First-principles data

Q: What does MACE-MPA-0 (machine-learned potential) give for W$_2$MoSi$_6$ in C2/m, no. 12?
A: The bulk modulus B$_0$ is 289 GPa.

Q: What does PBE+D3(BJ) give for BiAsF$_{10}$ in P4/m, no. 83?
A: The bulk modulus B$_0$ is 17 GPa.

Q: What does PET-OMat-S (machine-learned potential) give for Ca$_2$VTaO$_6$ in P4/mmm, no. 123?
A: The bulk modulus B$_0$ is 164 GPa.

Task: estimate the SevenNet-0 (machine-learned potential) result for Al$_4$Ni$_3$Ag in R-3m, no. 166.
Answer: bulk modulus B$_0$ 132 GPa

Task: estimate the DFT-LDA result for CdHgSTe in P3m1.
Answer: bulk modulus B$_0$ 54 GPa

Q: What does PET-OMat-S (machine-learned potential) give for NiRh3Cu2Al2 in Fmm2?
A: The bulk modulus B$_0$ is 177 GPa.

Q: What does DFT (PBEsol) give for fcc ruthenium metal?
A: The bulk modulus B$_0$ is 343 GPa.
As measured, Ru (P63/mmc) has a bulk modulus of 320.8 GPa (300 K).

Task: estimate the Stillinger-Weber (force field) result for ordered Cd$_{0.75}$Hg$_{0.25}$Se$_{0.25}$S$_{0.75}$ in Pm, no. 6.
Answer: bulk modulus B$_0$ 61 GPa